First-principles data

Within mBEEF, K2PbSn2Se4 [C2/m, no. 12] (remark: doubtful) is found to have a hole effective mass (harmonic mean over directions) of 0.384 m0. ordered Sn0.5Si0.5O2 [P63mc, no. 186] was studied in HSE (remark: doubtful), where its hole effective mass (harmonic mean over directions) equals 2.756 m0. Within r²SCAN, CsRbHg3Sn2S8 [P1, no. 1] (remark: doubtful) is found to have a hole effective mass (harmonic mean over directions) of 1.362 m0. SnInS2Br [P21/m] was studied in WC (remark: doubtful), where its hole effective mass (harmonic mean over directions) equals 1.662 m0. MnSn2O2Cl2 [C2/m, no. 12] was studied in HSEsol (remark: not the ground state), where its hole effective mass (harmonic mean over directions) equals 1.216 m0 and its largest local spin magnetic moment μ_spin equals 4.330 μB. A two-dimensional (2D) nanosheet of ZrSSe [Pmn21, no. 31] (N = 3 layers) was studied in DFT-LDA, where its hole effective mass (harmonic mean over directions) equals 0.179 m0. Within r²SCAN+D3(BJ), Te2Se [R3m, no. 160] is found to have a hole effective mass (harmonic mean over directions) of 0.342 m0. A two-dimensional (2D) nanosheet of kermesite (antimony oxysulfide) (N = 2 layers) was studied in r²SCAN, where its hole effective mass (harmonic mean over directions) equals 1.787 m0. Within revTPSS, a sheet of PoHgSe2 [C2/m] (2 layers) is found to have a hole effective mass (harmonic mean over directions) of 0.355 m0. Within r²SCAN, BaSr3Ca4Bi4S2 [Amm2] is found to have a hole effective mass (harmonic mean over directions) of 0.334 m0 and an energy of mixing ΔE_mix (reference states: Sr2Ca2Bi2S and Ba2Ca2Bi2S, both in space group I4/mmm) of 2.419 meV per atom. Within r²SCAN, Cs2Mg2KTlTe4 [Cm, no. 8] (remark: doubtful) is found to have a hole effective mass (harmonic mean over directions) of 0.757 m0. Within r²SCAN+SOC, CsBi2F7 [Cmmm, no. 65] is found to have a hole effective mass (harmonic mean over directions) of 0.728 m0. Ag3AsSe4 [Pmn21, no. 31] was studied in r²SCAN (remark: doubtful), where its hole effective mass (harmonic mean over directions) equals 1.583 m0. Sr4P2ClBr [P2/m] was studied in DFT-LDA, where its hole effective mass (harmonic mean over directions) equals 0.660 m0, its arithmetic mean of the Voigt and Reuss shear moduli equals 23.73 GPa, its Hill-averaged Young's modulus equals 59.21 GPa, its Hill-averaged Poisson ratio equals 0.247, its isotropic aggregate VP equals 4.306 km/s and its polycrystalline transverse sound velocity equals 2.494 km/s. Within GGA-PBEsol, In4Ga2ScAlO12 [P1] (remark: doubtful: it relaxed to a cell whose proportions differ from the given one's by over 8%) is found to have a hole effective mass (harmonic mean over directions) of 2.261 m0 and an energy of mixing ΔE_mix (reference states: In2GaAlO6 and In2GaScO6, both in space group P1) of -1.873 meV per atom. Within optB88-vdW, AlInGa3P5 [Cm, no. 8] is found to have a hole effective mass (harmonic mean over directions) of 0.221 m0. Within r²SCAN, Li2Al2Se3S [C2, no. 5] (remark: doubtful) is found to have a hole effective mass (harmonic mean over directions) of 0.670 m0. Within optB88-vdW, TaNb2Se6H3 [Cm, no. 8] is found to have a hole effective mass (harmonic mean over directions) of 1.230 m0 and an energy of mixing ΔE_mix (reference states: TaSe2H and NbSe2H, both in space group R3m) of -0.757 meV per atom. A sheet of Hf2ZrS3Se3 [P31m] (2 layers) was studied in rVV10, where its hole effective mass (harmonic mean over directions) equals 0.217 m0. Cu2Al2S3Te [C2, no. 5] was studied in GGA-PBEsol, where its hole effective mass (harmonic mean over directions) equals 0.421 m0, its arithmetic mean of the Voigt and Reuss shear moduli equals 32.10 GPa, its Hill-averaged Young's modulus equals 84.92 GPa, its Hill-averaged Poisson ratio equals 0.323, its isotropic aggregate VP equals 5.403 km/s and its polycrystalline transverse sound velocity equals 2.764 km/s. Cs2Rb2HgBi2 [R-3m, no. 166] was studied in HSE (remark: doubtful), where its hole effective mass (harmonic mean over directions) equals 1.161 m0. Zr2TiSnO8 [C222] was studied in mBJ (remark: doubtful), where its hole effective mass (harmonic mean over directions) equals 5.091 m0. Within r²SCAN, LiSr4TaNb2O12 [I4/mmm, no. 139] (remark: doubtful) is found to have a hole effective mass (harmonic mean over directions) of 1.337 m0. Within GGA-PBEsol, Ba4HfSn2RuO12 [R-3m, no. 166] is found to have a hole effective mass (harmonic mean over directions) of 3.498 m0, a largest local spin magnetic moment μ_spin of 1.370 μB and an energy of mixing ΔE_mix (reference states: Ba4HfRu3O12 and Ba4HfSn3O12, both in space group R-3m) of 12.75 meV per atom.